DFT results

* Zr<sub>5</sub>Al<sub>3</sub> (101) (I4/mcm, tetragonal), 12.0 Å thick: DFT (PBEsol) γ<sub>surf</sub> 1.83 J/m²